Computed values

When a (10-13)-oriented vanadium disilicide surface (space group P6222) (outer planes as cut: Si2/Si/V2/Si at depths of 0.0/0.3/0.6/1.0 Å) is calculated with rev-vdW-DF2 (remark: not checked against measurements), the γ_surf (at mid-range chemical potentials) is 2.44 J/m², the γ_surf (Si-poor limit) is 2.48 J/m² and the γ_surf (Si-rich limit) is 2.41 J/m².

When the reaction [C6H13S]* + MoO2Cl2 → Cl* + [C6H13S]MoO2Cl at a full inhibitor layer of hexanethiol (bound by HexSH → C6H13S* + ½ H2; 5.6 per nm²), less one molecule per cell, on TiN(100) (clean surface) (1.78 nm² cell, gas at 10 Pa) is calculated with transition-state theory on optB88-vdW//r2SCAN+rVV10 (remark: not checked against measurements; a lower path may exist; from a constrained structure, not a true saddle; its electronic state is in doubt; the top may be a constrained point on the way into the layer; with estimated vibrations), the Arrhenius activation energy of the surface reaction starting from the adsorbed state at 400 °C is 2.76 eV, the log10 of the first-order rate constant for reaction of the adsorbed species, in s⁻¹, at 400 °C is -5.8, the common logarithm of the rate coefficient for the reverse process (per second) at 400 °C is 9.7 and the decadic logarithm of the reaction probability per incident molecule at 400 °C is -3.2.